Within r2SCAN+rVV10 shifted to the HSE06 gap, Na2PaBr6 (P-31c, no. 163) is found to have a refractive index perpendicular to the c axis at 589 nm of 1.78 and a refractive index at 589 nm for light polarized along c of 1.76.
Cu2CdGeTeS3 (Cm) was studied in r2SCAN shifted to the HSE06 gap, where its index of refraction along b at a wavelength of 589 nm equals 3.10, its na(589 nm) equals 3.24 and its n(589 nm, E ⊥ ab) equals 3.42.
Within r2SCAN+U shifted to the HSE06 gap, CoSnO3 (R-3, no. 148) is found to have a refractive index perpendicular to the c axis at 589 nm of 2.09 and a refractive index at 589 nm for light polarized along c of 2.04.
CaBiInCl6 (P-31c, no. 163) was studied in r2SCAN shifted to the HSE06 gap+SOC, where its refractive index perpendicular to the c axis at 589 nm equals 2.12 and its refractive index at 589 nm for light polarized along c equals 2.11.
Tl4Dy3ErS8 (R-3m) was studied in r2SCAN+rVV10 shifted to the HSE06 gap, where its refractive index perpendicular to the c axis at 589 nm equals 2.73 and its refractive index at 589 nm for light polarized along c equals 2.83.
Within r2SCAN+rVV10 shifted to the HSE06 gap, C8H8CaO8 (P-1) is found to have an index of refraction at 589 nm for light polarized 49° from the c-axis of 1.50, a 589 nm refractive index along an indicatrix axis inclined at 26° to b of 1.96 and an index of refraction at 589 nm for light polarized 44° from the c-axis of 1.98.
Within r2SCAN+rVV10 shifted to the HSE06 gap, Rb2KInSb2 (Ibam, no. 72) is found to have a na(589 nm) of 3.05, an index of refraction along b at a wavelength of 589 nm of 3.04 and a refractive index at 589 nm for light polarized along c of 3.50.
NiPdV2O8 (P-3m1) was studied in r2SCAN+U shifted to the HSE06 gap, where its refractive index perpendicular to the c axis at 589 nm equals 2.64 and its refractive index at 589 nm for light polarized along c equals 2.57.